At the r2SCAN level, H_i in a-In-Hf-O (In:Hf = 5:1) (simulation cell of 155 atoms, sample ID 4, Fermi level at the conduction band bottom, energies vs. ½H2) (remark: a learned potential made the glass; not checked against measurements) shows a formation energy at the most stable site in charge state +1 of -1.22 eV and a lowest formation energy over sites at charge -1, considering only hydride configurations at -1 of 0.92 eV.
According to binary-encounter-Bethe (BEB) theory on G0W0 levels//ωB97X-D3(BJ), gaseous GeCl3(NSi2H6) (name: trichloro(disilylamino)germane) (remark: not checked against measurements) has an electron-impact total ionization cross section (TICS) at 12 eV of 0.165 Å², an electron-impact total ionization cross section (TICS) at 15 eV of 2.85 Å², an electron-impact total ionization cross section (TICS) at 20 eV of 8.74 Å², an electron-impact total ionization cross section (TICS) at 30 eV of 16.7 Å², an electron-impact total ionization cross section (TICS) at 50 eV of 22.4 Å² and an electron-impact total ionization cross section (TICS) at 70 eV of 23.2 Å².
At the DD-RSH-CAM level, Co in an interstitial position (Co_i) in zeta-Nb2O5 shows a closest cobalt–oxygen distance, charge state +7 of 1.92 angstrom, a closest cobalt–oxygen distance, charge state +3 of 1.88 angstrom, a closest cobalt–oxygen distance, charge state +2 of 1.98 angstrom and a closest cobalt–oxygen distance, charge state +1 of 1.97 angstrom.
According to LAK on r2SCAN geometries, the 24 Zn atoms in amorphous Ga-Zn oxide (Ga:Zn = 2:1) (defect-free, quenched sample 3) (remark: such values missed their lab check; a learned potential made the glass) has an average magnitude of the ⁶⁷Zn quadrupole coupling constant C_Q over all Zn atoms of 23.7 MHz, a magnitude of the ⁶⁷Zn quadrupole coupling constant C_Q averaged over the 16 atoms with 4 O nearest neighbors of 24.3 MHz and a magnitude of the ⁶⁷Zn quadrupole coupling constant C_Q averaged over the 5 atoms with 5 O nearest neighbors of 19.7 MHz.
According to r2SCAN ΔSCF, an O atom (neighbours Ga at 1.88 Å (which has 4 O), In at 2.05 Å (5 O), In at 2.14 Å (3 O); 2.66 Å from the defect) at an O vacancy with one H 2.3 Å away (charge -1; as H on metal; the missing O was bonded to 3 In; the metals nearest to the vacant site are In at 1.5 Å, In at 1.9 Å, In at 2.3 Å, In at 3.1 Å and In at 3.5 Å) in amorphous 10:1:1 indium-gallium-zinc oxide (remark: not checked against measurements; a learned potential made the glass; it may ionize in a larger cell; metals trap two of the electrons, and in HSE06 such forms are almost never as stable as charge +1; without the cell's charged background, about 0.2 eV higher per unit of positive charge) has an O 1s BE shift vs. mean O BE of the defect-free film of 0.56 eV.
According to RPBE//r2SCAN+rVV10, the reaction Ga(CH3)3(g) + H* → Ga(CH3)2* + CH4(g) (exchange with a surface group; the two bonds swap partners) at a surface Si atom on hydrogen-covered silicon (111) surface (1.15 nm² slab cell) (remark: not checked against measurements) has an E_a from the adsorbed state of 1.39 eV, a saddle-point energy relative to the separated reactants of 1.58 eV, a reverse barrier height with respect to the products in their adsorbed state of 1.97 eV and a maximum uphill energy along the full pathway through desorption, from any state to any later one of 1.58 eV.
At the PW6B95-D3(BJ)//ωB97X-D3(BJ) level, the reactant complex of the gas-phase abstraction Pt(acac)2 + O → Pt(CH3C(O)CHC(CH2)O)(acac) + OH (triplet; acac: acetylacetonate) (remark: not checked against measurements) shows an enthalpy relative to the separated reactants at 298 K of -26.5 kJ/mol.
At the r2SCAN with semicore states level, a Zn atom (bonded to 4 O at 1.90 to 2.02 Å) in amorphous Ga-Zn oxide (Ga:Zn = 1:2) (defect-free, quenched sample 4) (remark: such values missed their lab check; a learned potential made the glass) shows a nuclear quadrupole coupling constant C_Q of ⁶⁷Zn of 28.8 MHz.
At the PW6B95-D3(BJ)//ωB97X-D3(BJ) level, the oxidative addition RuCl2(CO)2(g) + HI(g) → RuHCl2I(CO)2(g) (remark: the same calculation in ωB97M-V missed its lab check on activation energies; one step's saddle wasn't found in DFT) shows a ΔH_TS (298 K, singlet, step 1 of 2, vs. separated reactants) of 55.9 kJ/mol.
According to HISS, Ta in an interstitial position (Ta_i) in cubic GaAs (spin state with total moment 3 μB for defect charge +2 and 2 μB for defect charge +1) (remark: such barriers missed their lab check, and real ones can be far lower) has a non-radiative electron-capture barrier by Marcus theory, starting from charge state +2 of 0.18 eV, a classical hole capture barrier at charge +1 from the configuration coordinate diagram of 1.16 eV and a Marcus barrier height for hole trapping at the defect with charge +1 of 0.89 eV.
According to ωB97M-V//r2SCAN+rVV10, Ti(NMe2)4 adsorbed on bare β-Si3N4(0001) (coverage 0.67 per nm², reacted: split into TiC6H18N3 (on N and Si) and C2H6N (on Si), 1 Ti-N bond opened) (remark: not checked against measurements; the surface is metastable, as it has a lower form; other products may be lower) has an E_ads for reactive adsorption from the gas phase (negative if exothermic) of -7.36 eV.
According to HSE06, a La–N defect pair (La_Hf–N_O) in monoclinic HfO2 in P2_1/c (charge -1, spin 1/2, on the O site with 4 Hf at a mean 2.20 Å, about C1 symmetry, nucleus: La with 6 O at 2.23 to 2.44 Å and 1 N at 2.42 Å, part of the defect, 2.42 Å from the atom with the most spin) (remark: this charge is never the stable one) has a net spin within the atom's Voronoi cell of 0.053 electrons, an atomic s spin population ρ_s (PAW sphere) of 0.005 electrons, an atomic p spin population ρ_p (PAW sphere) of 0.029 electrons, an atomic d spin population ρ_d (PAW sphere) of 0.014 electrons and a f-orbital spin population in the atom's PAW sphere of 0.007 electrons.
According to ωB97M-V/C-PCM//B3LYP-D4 with no outer waters, the aqueous conversion of [Zr(OH)4(H2O)2] and C4H6O5 into [Zr(C4H4O5)(OH)2(H2O)2] with elimination of 2 H2O (ligand, in any protonation state: L-malate) (remark: not checked against measurements, and ωB97M-V/SMD's mean absolute error on binding constants is 9.3 log units) has a decadic logarithm of K_eq at 25 °C of 8.5.
According to r2SCAN, an In atom (bonded to 5 O; 3.68 Å from the defect) at an O vacancy (charge +2; the missing O was bonded to 2 In and 2 Zn; nearest metals Zn at 2.3 Å, In at 2.3 Å, In at 2.3 Å, Zn at 2.8 Å and Zn at 3.2 Å) in amorphous 1:1:2 indium-gallium-zinc oxide (remark: such values missed their lab check, which had only other elements; a learned potential made the glass) has a quadrupole coupling constant C_Q of ¹¹⁵In of 176 MHz and an asymmetry η_Q of the quadrupole coupling tensor of 0.83.
According to DD-PBE0 on HSE06 geometries, a Cd–Cd defect pair (Cd_Ga–Cd_Ga) in wurtzite GaN (charge +1, spin 3/2, about C1 symmetry, nucleus: Ga with 4 N at 1.94 to 1.95 Å, 3.85 Å from the atom with the most spin, mean of 2 alike) has a ⁶⁹Ga quadrupole coupling constant of 7.88 MHz and a net spin within the atom's Voronoi cell of -0.002 electrons.
At the optB88-vdW//rev-vdW-DF2 level, the reaction Al(Me-amd)(CH3)* → Al(CH3)* + Me-amd* on Al/Ru-terminated RuAl(110) (Me-amd: N,N'-dimethylacetamidinate) (remark: this method puts whole depositions too far uphill) shows a reaction energy with each species adsorbed separately of 0.01 eV.